r²SCAN on HSE06 geometries gives a Si atom occupying a Hf lattice site (Si_{Hf}) in HfO2 (Pca21, No. 29) (charge -1, spin 1/2, about C1 symmetry, nucleus: O with 1 Si at 1.70 Å and 2 Hf at 2.09 to 2.24 Å, 1.7 Å from the atom with the most spin) (remark: the electron may be partly the host's own) a N↑ − N↓ in the atom's Voronoi cell of 0.036 electrons.
DD-PBE0 on HSE06 geometries gives the H-Au pair (H_{i}–Au_{Si}) in Si-I (charge 0, spin 1, about Cs symmetry, nucleus: Au with 1 H at 1.71 Å and 4 Si at 2.36 to 2.55 Å, part of the defect and with the most spin) (remark: the ground state is unsure) a N↑ − N↓ in the atom's Voronoi cell of 0.290 electrons.